Calculated properties

## Ge4C [C2/m, #12]
PBEsol results
lowest optical phonon at the zone centre (negative if imaginary): 59.80 cm⁻¹

## ScTlGeBr6 [P312, #149]
SevenNet-l3i5 (machine-learned potential) results
lowest optical phonon at the zone centre (negative if imaginary): 20.63 cm⁻¹

## HfTa3Si2 [Fmm2, #42]
PBEsol results
lowest optical phonon at the zone centre (negative if imaginary): 106.6 cm⁻¹

## RhAg2F8 [C2/m, #12]
SevenNet-0 (machine-learned potential) results
lowest optical phonon at the zone centre (negative if imaginary): 25.34 cm⁻¹

## MgCd4Se5 [Cm, #8]
PBEsol results
lowest optical phonon at the zone centre (negative if imaginary): 38.73 cm⁻¹

## KTcO3 [P2_1/m, #11]
SevenNet-l3i5 (machine-learned potential) results
lowest optical phonon at the zone centre (negative if imaginary): 37.13 cm⁻¹

## Pd2PtSn2 [Cmc2_1, #36]
PBEsol results
lowest optical phonon at the zone centre (negative if imaginary): 54.87 cm⁻¹

## Cs2MgI4 [I4/mmm, #139]
MACE-MPA-0 (machine-learned potential) results
lowest optical phonon at the zone centre (negative if imaginary): 33.92 cm⁻¹

## PtTe5 [P2/m]
PBEsol results
lowest optical phonon at the zone centre (negative if imaginary): 55.36 cm⁻¹

## ZrRh3Zn2 [P-3m1, #164]
PET-MAD-S 1.6 (machine-learned potential) results
lowest optical phonon at the zone centre (negative if imaginary): 71.85 cm⁻¹

## Sr2N2Cl [C2/c, #15]
PET-OMat-S (machine-learned potential) results
lowest optical phonon at the zone centre (negative if imaginary): 72.71 cm⁻¹

## SrCa2Al [P4mm, #99]
PBEsol results
lowest optical phonon at the zone centre (negative if imaginary): 87.70 cm⁻¹

## In2TeSe [R-3m]
GAM results
lowest optical phonon at the zone centre (negative if imaginary): -47.18 cm⁻¹

## IrCo7Ni2 [C2/m]
PBEsol results
lowest optical phonon at the zone centre (negative if imaginary): 107.7 cm⁻¹

## trirutile-type NiSb2O6
PBEsol results
lowest optical phonon at the zone centre (negative if imaginary): 97.94 cm⁻¹

## Ga6Te2Se3S [Cm, #8]
PET-OMAD-S+D3(BJ) (machine-learned potential) results
lowest optical phonon at the zone centre (negative if imaginary): 46.73 cm⁻¹

## MgPd7Sb2As2 [C2/m]
PET-MAD-S 1.6 (machine-learned potential) results
lowest optical phonon at the zone centre (negative if imaginary): 30.11 cm⁻¹

## InAlPSb [P3m1, #156]
PBEsol results
lowest optical phonon at the zone centre (negative if imaginary): 29.71 cm⁻¹

## Pd2P [Fm-3m]
PBEsol results
lowest optical phonon at the zone centre (negative if imaginary): 163.9 cm⁻¹

## Fe8Al2Si [C2/m]
PET-OMat-S (machine-learned potential) results
lowest optical phonon at the zone centre (negative if imaginary): 151.1 cm⁻¹

## NiB4 [R-3m, #166]
PET-OMat-S (machine-learned potential) results
lowest optical phonon at the zone centre (negative if imaginary): 265.6 cm⁻¹

## Ga3Al2N2P3 [I-4m2, #119]
PBEsol results
lowest optical phonon at the zone centre (negative if imaginary): 80.85 cm⁻¹

## CdSn4Se5 [I4/mmm, #139]
PET-OMat-S (machine-learned potential) results
lowest optical phonon at the zone centre (negative if imaginary): -35.33 cm⁻¹

## Sn3GeSi2 [Cm, #8]
PBEsol results
lowest optical phonon at the zone centre (negative if imaginary): 43.21 cm⁻¹

## Tl2MnSnCl6 [R-3, #148]
SevenNet-0 (machine-learned potential) results
remark: not the ground state
lowest optical phonon at the zone centre (negative if imaginary): 11.82 cm⁻¹

## InAlCl6 [C2]
rVV10 results
lowest optical phonon at the zone centre (negative if imaginary): 76.20 cm⁻¹

## ScZr4Co5 [P4/mmm]
MACE-MPA-0 (machine-learned potential) results
lowest optical phonon at the zone centre (negative if imaginary): 43.53 cm⁻¹

## RbKAu2 [Amm2, #38]
PBEsol results
lowest optical phonon at the zone centre (negative if imaginary): 48.90 cm⁻¹

## Ti6CoS2 [P-62m, #189]
r2SCAN results
lowest optical phonon at the zone centre (negative if imaginary): 153.9 cm⁻¹

## CaPd2GaGe [P4/nmm, #129]
PET-OMAD-S (machine-learned potential) results
lowest optical phonon at the zone centre (negative if imaginary): 50.21 cm⁻¹

## FePd4 [I4/m, #87]
MACE-MPA-0 (machine-learned potential) results
lowest optical phonon at the zone centre (negative if imaginary): 110.5 cm⁻¹

## CsZnAs [C2/m, #12]
PET-OMat-S (machine-learned potential) results
lowest optical phonon at the zone centre (negative if imaginary): 27.61 cm⁻¹